compound, functional, remark, result, observed
BiAl0.75Ga0.25O3/LaGaO3 on BiAl0.75Ga0.25O3(001), a dielectric-dependent hybrid + spin-orbit coupling, -, VBM of BiAl0.75Ga0.25O3 relative to LaGaO3 1.093 eV; calculated energy gap of BiAl0.75Ga0.25O3 3.081 eV; calculated energy gap of LaGaO3 5.457 eV, -
β-Al1.25In0.5Ga0.25O3/β-Al1.5In0.25Ga0.25O3 on β-Ga2O3(−201), a dielectric-dependent hybrid + spin-orbit coupling, this method failed a lab check: barrier for holes, VBM of β-Al1.25In0.5Ga0.25O3 relative to β-Al1.5In0.25Ga0.25O3 0.286 eV, -
ZnO/Cd0.125Zn0.875O on ZnO(0001), HSE06 + spin-orbit coupling, this method failed a lab check: barrier for holes, VBM of ZnO relative to Cd0.125Zn0.875O -0.053 eV, -
ZnSe/AlAs on GaAs(110), HSE06 + spin-orbit coupling, -, VBM of ZnSe relative to AlAs -0.522 eV; calculated energy gap of ZnSe 2.318 eV; calculated energy gap of AlAs 1.969 eV, "the interface of AlAs with ZnSe: valence band offset = 0.2 eV (in size, (001) face, Se-rich interface)"